{"compound": "Cs2Sr2AsSb", "space_group": "P4mm", "system": "neutral Sr-on-Cs antisite (14-fold site), 24-atom cell, from the pure elements", "method": "MACE-MPA-0 (machine-learned potential)", "defect formation enthalpy ΔHf [eV]": 0.7}
{"compound": "stannite copper cadmium germanium selenide", "space_group": "I-42m", "system": "Ru-for-Ge substitution (Ru_Ge), 1/4 substitution", "method": "r²SCAN+rVV10", "total spin moment ms of the cell [μB]": 0.000, "highest spin moment of any atom [μB]": 0.000}
{"compound": "ordered Li2BeSn0.75Ge0.25", "space_group": "P-43m", "method": "HSEsol", "direction-averaged hole mass mh (harmonic mean) [m0]": 0.100}
{"compound": "TiSn2PtS8", "space_group": "P-3m1", "system": "Bi-for-Sn substitution (Bi_Sn), 1/6 substitution", "method": "SG4", "remark": "doubtful: it includes the strain energy of another functional's geometry", "ΔE_sub [eV]": 1.5}
{"compound": "NbMn4P2", "space_group": "P42/mnm", "system": "(001) facet, film thickness 5.4 Å", "method": "PBEsol", "surface energy [J/m²]": 3.1}
{"compound": "TaNb2VN4", "space_group": "P-6m2", "system": "Ti-for-vanadium substitution (Ti_V), 1/4 substitution", "method": "HSE06", "density of states within about 0.4 eV of the Fermi energy [states/eV per atom]": 0.210}
{"compound": "anti-ThCr2Si2-type La2BiO2", "system": "Hf-for-Bi substitution (Hf_Bi), 11.1% Hf substitution", "method": "HSE06", "density of states within about 0.4 eV of the Fermi energy [states/eV per atom]": 0.173}
{"compound": "Zr6Mn7", "space_group": "R-3m", "system": "(10-11) surface, 12.5 Å film", "method": "HISS", "density of states within about 0.2 eV of the Fermi energy [states/eV per atom]": 0.564}
{"compound": "Y2VO5", "space_group": "C2/c", "system": "Sb substituting for V, 1 in 4", "method": "AM05", "remark": "doubtful: it includes the strain energy of another functional's geometry", "ΔE_sub [eV]": 3.4}
{"compound": "zinc gallium sulfide", "space_group": "P-42m", "system": "As-for-S substitution (As_S), 1/16 substitution", "method": "r2SCAN", "computed ε(lowest unoccupied) − ε(highest occupied) [eV]": 0.919}
{"compound": "hexagonal hafnium diboride", "system": "(10-11) facet, film thickness 6.4 Å", "method": "HSE03", "WF [eV]": 4.1, "experimental value": "HfB2 (P6/mmm): work function 3.54 eV (extrapolated to 0 K from linear high-temperature dependence)"}
{"compound": "NbSn2S6", "system": "neutral Sn vacancy in a sheet, 36-atom cell, from the pure elements", "method": "r2SCAN", "defect formation enthalpy ΔHf [eV]": 3.3}
{"compound": "TiAuZnGa", "space_group": "Pmmm", "system": "neutral Zn-on-Ga antisite (Zn_Ga), 32 atoms per supercell, pure elements as reference", "method": "PBEsol", "defect formation enthalpy ΔHf [eV]": 0.6}
{"compound": "NbAu3", "space_group": "P4/mmm", "system": "Ag substituting for Au (next to 8 Au and 4 Nb), 1 in 24", "method": "r²SCAN-L", "remark": "doubtful: it includes the strain energy of another functional's geometry", "ΔE_sub [eV]": 0.4}
{"compound": "Hf3VZn8", "space_group": "Cm", "system": "Ga-for-Zn substitution (Ga_Zn) (site 2 of 4), 1/24 substitution", "method": "r2SCAN", "ΔE_sub [eV]": -0.3}
{"compound": "scandium oxide bromide", "system": "two-dimensional (2D) nanosheet", "method": "PBEsol", "ionization potential (IP) [eV]": 7.2}
{"compound": "MgYRh2SnSi", "space_group": "C2/m", "method": "r2SCAN", "computed energy gap [eV]": 0.0}
{"compound": "molybdenum(III) iodide", "space_group": "Pmmn", "system": "neutral missing I atom (v_I) (site 3 of 4), molybdenum-rich, 32 atoms/cell", "method": "r2SCAN", "remark": "doubtful: it includes the strain energy of another functional's geometry", "defect formation enthalpy ΔHf [eV]": 1.8}
{"compound": "Au5Zn2Al2", "space_group": "C2/m", "method": "HSE06", "remark": "doubtful: it includes the strain energy of another functional's geometry", "formation energy from the elements [eV/atom]": -0.3}
{"compound": "ordered InP0.5As0.5", "space_group": "P4/mmm", "system": "Se-for-As substitution (Se_As), 1/8 substitution", "method": "PBEsol", "density of states within about 0.4 eV of the Fermi energy [states/eV per atom]": 0.508}
{"compound": "Sr2IrN2", "space_group": "I4/mmm", "system": "neutral missing N atom (v_N), 25 atoms/cell", "method": "PBEsol", "density of states within about 0.4 eV of the Fermi energy [states/eV per atom]": 0.696}
{"compound": "Sr2CuO2Br", "space_group": "R-3m", "system": "(11-20) facet, film thickness 4.0 Å", "method": "HSEsol", "computed direct band gap [eV]": 2.967}
{"compound": "Ta2V3Re6Si", "space_group": "Amm2", "method": "PBEsol", "density of states within about 0.4 eV of the Fermi energy [states/eV per atom]": 0.484, "mixing enthalpy with respect to Cmmm V5Re6Si and Cmmm Ta5Re6Si [meV per atom]": 38.64}
{"compound": "Co3Ni8", "space_group": "C2/m", "system": "(100) facet, film thickness 11.3 Å", "method": "PBEsol", "average nearest-neighbor distance [Å]": 2.400, "slab thickness d between the centres of the outermost atoms [Å]": 10.72, "smallest interatomic separation [Å]": 2.341}
{"compound": "TiMn3Co4", "space_group": "Im-3m", "method": "PET-OMat-S (machine-learned potential)", "bulk elastic modulus [GPa]": 175}
{"compound": "Ti2Ru", "space_group": "Cmcm", "system": "(010) surface, 13.2 Å film", "method": "HSE06", "WF [eV]": 4.3}
{"compound": "Zr3AlC2 MAX phase", "method": "r2SCAN", "a-axis length [Å]": 3.335, "c-axis lattice parameter [Å]": 19.94, "experimental value": "a = 3.333, c = 19.951 Å"}
{"compound": "Pd5Zn2Al", "space_group": "I4/mmm", "system": "(100) facet, film thickness 4.0 Å", "method": "HSE06", "remark": "doubtful: it includes the strain energy of another functional's geometry", "surface energy [J/m²]": 1.3}
{"compound": "ordered In0.5Al0.5P0.75As0.25", "space_group": "P3m1", "system": "neutral missing Al atom (v_Al) (next to 1 As and 3 P), 32 atoms per supercell, pure elements as reference", "method": "LDA", "remark": "doubtful: it includes the strain energy of another functional's geometry", "defect formation enthalpy ΔHf [eV]": 4.7}
{"compound": "RaWF6", "space_group": "R-3m", "system": "neutral Li interstitial defect (Li_i), 24 atoms per supercell, pure elements as reference", "method": "PET-MAD-S 1.6 (machine-learned potential)", "defect formation enthalpy ΔHf [eV]": -0.7}
{"compound": "CaY3Al8", "space_group": "R3m", "method": "r2SCAN", "density of states within about 0.4 eV of the Fermi energy [states/eV per atom]": 0.498}
{"compound": "ordered Ga0.5Al0.5Se0.5S0.5", "space_group": "P-3m1", "method": "LDA", "direction-averaged hole mass mh (harmonic mean) [m0]": 0.456}